Simulation summary

Calculations on Cu3Au-type Pt3In (+1.2% uniaxial strain parallel to [001]) with r²SCAN+SOC yield a computed bandgap energy of 0.00 eV. In the lab, unstrained Pt3In (Cu3Au type, Pm-3m) shows a band gap of 0 eV (a metal, no gap).